| Crystal | System | Theory | Remark | E_int at R = 1.8 Å [eV] | E_int at R = 2 Å [eV] | E_int at R = 2.2 Å [eV] |
|---|---|---|---|---|---|---|
| an isolated pair of neutral As and Mo atoms | lowest electronic state found, relative to the separate atoms | scalar-relativistic MP2 | not checked against measurements | 0.998 | -1.227 | -1.842 |